Simulation summary

Crystal & Space group & Case & Functional & Remark & Result \\
\hline
WMo$_{2}$Se$_{6}$ & - & neutral molybdenum-on-selenium antisite (next to 2 Mo and 1 W) in a sheet, cell size N$_{atoms}$ = 27 & AM05 & - & total magnetic moment per cell 2 μ_B; largest atomic spin magnetic moment 1.728 μ_B \\
La2WN4 & Fddd & - & r2SCAN+SOC & - & electron effective mass m* 0.44 m_0 \\
Al$_{6}$Ge$_{5}$ & R-3c & - & HSE06 & - & calculated widest gap in the density of states around E$_{F}$ 0.853 eV; calculated highest occupied to lowest unoccupied eigenvalue gap 0.853 eV \\
CrPd$_{14}$Ga & P4/mmm & neutral boron interstitial, cell size N$_{atoms}$ = 32 & r2SCAN & doubtful & total magnetic moment per cell 6.052 μ_B \\
VCu$_{2}$(10-10) slab & P6/mmm & 7.2 Å slab & rev-vdW-DF2 & - & density of electronic states g(E) within roughly 0.2 eV on either side of the Fermi level 0.984 states/eV per atom \\
CsAu$_{2}$P & Cmcm & - & LDA & doubtful: it includes the strain energy of another functional's geometry & formation energy from the elements -0.34 eV/atom \\
LaGa$_{2}$Al$_{4}$ & Cmmm & - & PET-OMAD-S (machine-learned potential) & - & V/N 18.8 Å3/atom \\
Ba$_{6}$IrPtAu$_{2}$ & R3 & neutral interstitial platinum, 30-atom cell, μ$_{i}$ = μ$_{i}$(pure element) & r2SCAN & - & defect formation enthalpy ΔH$_{f}$ -1.28 eV \\
SrSiO3 & P-1 & Cr substituting for Si (site 3 of 3), 1 in 6 & HSE06 & - & lattice parameter a 6.972 Å; unit-cell parameter b 6.990 Å; unit-cell parameter c 9.813 Å; mean dopant-site bond length (CN = 4) 1.758 Å; volumetric strain based on volume per atom 0.896 % \\
CaYAgIn & F-43m & neutral silver monovacancy, cell size N$_{atoms}$ = 32 & optB86b-vdW & - & density of electronic states g(E) within roughly 0.4 eV on either side of the Fermi level 0.602 states/eV per atom \\
Mg$_{2}$RhAl$_{4}$Ge$_{2}$ & C2/m & substitutional indium impurity at the aluminum site, 1 out of 16 & HSE12s & - & density of electronic states g(E) within roughly 0.4 eV on either side of the Fermi level 0.195 states/eV per atom \\
CoNiGe & Pmc2$_{1}$ & - & HSE06 & doubtful: it includes the strain energy of another functional's geometry & formation energy from the elements -0.02 eV/atom \\